La$_2$GaSn [Amm2]; r²SCAN; atomic volume: 30.4 Å3/atom